Q: What does DFT (r2SCAN) give for a (10-11) slab of Lu3Bi(BO3)4 (R3)?
A: The surface energy γ is 0.87 J m-2.

Task: estimate the DFT (r2SCAN) result for a (112) slab of Sc5Zr2B13 (Pm).
Answer: surface energy γ 2.29 J m-2

Task: estimate the DFT (r2SCAN) result for a (010) slab of SrCaBiTaO6 (P21).
Answer: surface energy γ 0.84 J m-2

Q: What does DFT (r2SCAN) give for the (611) surface of Th3P4 (I-43d) (remark: may be polar)?
A: The surface energy γ is 1.31 J m-2.

Task: estimate the DFT (r2SCAN) result for a (001) slab of MgNiPt5Au3 (Pmm2).
Answer: surface energy γ 1.11 J m-2

Task: estimate the r2SCAN+rVV10 result for the (01-12) surface of Li7MgBi (P3m1).
Answer: surface energy γ 0.68 J m-2

Q: What does DFT (r2SCAN) give for a (01-12) slab of NaSr3SbO6 (R-3c)?
A: The surface energy γ is 1.15 J m-2.

Task: estimate the DFT (r2SCAN) result for the (10-11) surface of HfTiMo (P3m1).
Answer: surface energy γ 2.14 J m-2

Task: estimate the DFT (r2SCAN) result for a (20-21) slab of TaMo5HTe8 (P31).
Answer: surface energy γ 0.42 J m-2

Q: What does DFT (r2SCAN) give for a (321) slab of Mg4Ir7As6 (Im-3m)?
A: The surface energy γ is 1.26 J m-2.

Task: estimate the DFT (r2SCAN) result for the (110) surface of ZrMnFe (Imma).
Answer: surface energy γ 2.22 J m-2

Q: What does DFT (r2SCAN) give for the (221) surface of Zr2NbSi2 (P4/mbm)?
A: The surface energy γ is 2.29 J m-2.

Task: estimate the DFT (r2SCAN) result for a (0001) slab of Mn2FeN3 (P63/mmc).
Answer: surface energy γ 1.45 J m-2

Task: estimate the r2SCAN+rVV10 result for the (0001) surface of Ca2Sc2O5 (R-3m).
Answer: surface energy γ 0.86 J m-2

Task: estimate the DFT (r2SCAN) result for a (100) slab of LaIrO3 (Pnma).
Answer: surface energy γ 1.60 J m-2

Q: What does DFT (r2SCAN) give for a (010) slab of LiBTeO5 (P-1)?
A: The surface energy γ is 0.55 J m-2.

Q: What does r2SCAN+rVV10 give for a (100) slab of γ-CuBr (F-43m)?
A: The surface energy γ is 0.24 J m-2.

Q: What does DFT (r2SCAN) give for a (110) slab of AgCdIn2V3O12 (C2/c) (remark: may be polar)?
A: The surface energy γ is 1.07 J m-2.

Q: What does DFT (r2SCAN) give for the (012) surface of K2MgSiO4 (Pca21)?
A: The surface energy γ is 0.77 J m-2.

Q: What does DFT (r2SCAN) give for a (20-1) slab of ZnNi2O3(O2) (C2/m)?
A: The surface energy γ is 0.48 J m-2.

Task: estimate the DFT (r2SCAN) result for a (021) slab of Hf4Zr3SbO16 (P1).
Answer: surface energy γ 1.32 J m-2

Q: What does DFT (r2SCAN) give for a (100) slab of Al2CS (P-4m2)?
A: The surface energy γ is 1.42 J m-2.

Task: estimate the r2SCAN+rVV10 result for the (22-1) surface of CdZn2Se3 (Cc).
Answer: surface energy γ 0.66 J m-2

Task: estimate the r2SCAN+rVV10 result for a (11-1) slab of Ag2TiTe3 (C2/m) (remark: perhaps lowered by a distortion).
Answer: surface energy γ 0.26 J m-2